First-principles data

| crystal | space group | method | longitudinal wave speed cL in a polycrystal [km s⁻¹] | isotropic aggregate VS [km s⁻¹] | ΘD (elastic) [K] |
|---|---|---|---|---|---|
| CoRu₇ | Fm3̄m | SevenNet-0 (machine-learned potential) | 5.068 | 1.335 | 189.8 |